Computed values

Sc2S3 (space group C2/c), (010) surface, 5.4 Å film by r2SCAN → ionization potential 5.88 eV
NiMg₂O₃ (11-20) surface (space group No. 164), thickness t = 7.5 Å by HSE06 → ionization potential 5.02 eV
PoHgSe₂ (space group No. 12), free-standing 2D crystal, 3-layer-thick film by HSEsol → ionization potential 5.36 eV
Zn₂SrF₆ (010) surface (space group No. 12), thickness t = 6.0 Å by LDA → ionization potential 7.41 eV
PdZrSrTe₃ (010) surface (space group No. 11), thickness t = 4.1 Å by r2SCAN → ionization potential 4.87 eV
CdLiPSe₄ (100) surface (space group No. 82), thickness t = 12.4 Å by PBEsol → ionization potential 5.83 eV
HgSnS₂ (11-20) surface (space group No. 164), thickness t = 3.6 Å by PBEsol → ionization potential 4.72 eV
Ca3HfZr2N6 (space group C2/m), (100) surface, 21.1 Å film by r2SCAN → ionization potential 3.39 eV
NaClF₂ (10-10) surface (space group No. 166), thickness t = 6.5 Å by HSE06 → ionization potential 7.98 eV
CsAuTe2Se (space group C2/c), (001) surface, 11.4 Å film by HSE06 → ionization potential 5.12 eV
BiCa₄Te₂I (100) surface (space group No. 139), thickness t = 9.5 Å by LDA → ionization potential 4.28 eV
Cr₂CaSrO₈ (100) surface (space group No. 119), thickness t = 3.7 Å by r2SCAN → ionization potential 7.41 eV
LiSrAs (space group Pnma), (010) surface, 4.5 Å film by r2SCAN+rVV10 → ionization potential 3.12 eV
aluminum antimonide (AlSb) (space group No. 136), (101) slab, thickness t = 11.3 Å by LDA → ionization potential 5.13 eV [measured: AlSb (F-43m): ionisation energy 5.2 eV]
GeGaSbSe (space group No. 156), free-standing 2D crystal, 2-layer-thick film by HSE12 (remark: doubtful) → ionization potential 5.40 eV
InSiS₃ (space group No. 162), free-standing 2D crystal, 2-layer-thick film by r2SCAN+D3(BJ) → ionization potential 6.51 eV